DFT results

| formula | symmetry | method | result | observed |
|---|---|---|---|---|
| Cs₂CdSn₃Se₈ | P2₁2₁2₁ | r2SCAN+D4 | calculated band gap 1.63 eV | band gap = 2.16 eV (orthorhombic) |
| La₄Cu₆MnS₁₀ | P1̄ | vdW-DF-cx | calculated least direct gap 1.27 eV | - |
| ScSI | Pmmn | r2SCAN+D3 | energy of formation -1.89 eV per atom | - |
| eta-TiNi₃ | P6₃/mmc | PBE | isotropic shear modulus 98.6 GPa; isotropic Young's modulus 253 GPa; isotropic Poisson's ratio 0.282; elastic constant C11 336 GPa; elastic constant C12 132 GPa; elastic constant C13 110 GPa | - |